Stillinger-Weber (force field) gives Cd2Zn5Te7 (space group R3m) an average volume per atom of 29.9 Å3/atom.
r2SCAN gives BeCdGeO2S2 (space group C2) a calculated density of 4.318 g/cc, an average nearest-neighbor distance of 1.877 angstrom, an a-axis lattice constant of 7.199 angstrom, a unit-cell parameter b of 8.421 angstrom, a unit-cell parameter c of 4.755 angstrom and an interaxial angle β in the conventional cell of 129.3 °.
r2SCAN+D3(BJ)-ATM predicts that LiICl$_2$ (space group #194) has an average volume per atom of 26.7 Å3/atom.
MACE-MPA-0 (machine-learned potential) predicts that YAsTe (space group #129) has an average volume per atom of 25.8 Å3/atom.
MACE-MPA-0 (machine-learned potential) predicts that CuAuSn (space group I4/mmm) has a lowest q = 0 optical phonon frequency ν$_{opt}$ (minus sign if imaginary) of 25.54 cm⁻¹.
SevenNet-l3i5 (machine-learned potential) predicts that Cr$_3$WSi$_8$ (space group #21) has a formation energy from the elements of -0.33 eV/atom.
PET-OMAD-S (machine-learned potential) gives Na3As (space group Pm-3m) a Hill shear modulus of 5.17 GPa, a modulus of elasticity (Hill average) of 13.45 GPa, an elastic constant C$_{11}$ of 33.79 GPa, an elastic constant C$_{12}$ of 0.04 GPa, an elastic constant C$_{44}$ of 1.66 GPa and a Poisson's ratio ν$_H$ in the Hill approximation of 0.301.
mBEEF predicts that Bi$_2$O$_2$ClI (space group #99) has an electron effective mass of 0.41 m_0.
PET-MAD-S 1.6 (machine-learned potential) gives Pb$_5$C$_2$Ge$_2$Sn (space group #160) an average volume per atom of 25.9 Å3/atom.
r2SCAN predicts that RuPtO$_4$ (space group #65) (under 2 GPa) (remark: doubtful) has a lowest q = 0 optical phonon frequency ν$_{opt}$ (minus sign if imaginary) of 111.6 cm⁻¹.
r2SCAN gives In$_4$N$_2$PAs (space group #82) (-1.5% biaxial strain parallel to (001)) an energy relative to the unstrained structure of 3.082 meV atom⁻¹ and an average in-plane normal stress (+ tensile, − compressive) of -1.622 GPa.
r2SCAN predicts that 4H-ZnS (sheared by +6.75% between the [1$\bar{1}$00] and [11$\bar{2}$0] axes) has an average nearest-neighbor distance of 2.323 angstrom, a shortest Zn–neighbor distance in the first coordination shell of 2.323 angstrom and a maximum first-shell Zn–neighbour separation r$_{max}$ of 2.349 angstrom.
SevenNet-l3i5 (machine-learned potential) predicts that V$_2$Pt$_3$Zn (space group #123) has an elastic constant C$_{44}$ of 90.78 GPa, a Poisson's ratio ν$_H$ in the Hill approximation of 0.348, a speed of sound (longitudinal, polycrystalline) of 4.576 km/s, a transverse sound velocity v$_t$ of the polycrystalline aggregate of 2.212 km/s and a θ$_D$ from the mean sound velocity of 304.2 K.
BLYP predicts that RhNaCs2F6 (space group Fm-3m) has a calculated E$_g$^dir of 1.742 eV.
MACE-MPA-0+D3(BJ) (machine-learned potential) predicts that BaRhO$_6$I (space group #149) has an elastic constant C$_{44}$ of 31.81 GPa, a Poisson's ratio ν$_H$ in the Hill approximation of 0.318, a speed of sound (longitudinal, polycrystalline) of 4.834 km/s, a transverse sound velocity v$_t$ of the polycrystalline aggregate of 2.498 km/s and a θ$_D$ from the mean sound velocity of 333.2 K.
SevenNet-0 (machine-learned potential) gives ScRh$_2$Si$_2$ (space group #139) a lowest q = 0 optical phonon frequency ν$_{opt}$ (minus sign if imaginary) of 109.0 cm⁻¹.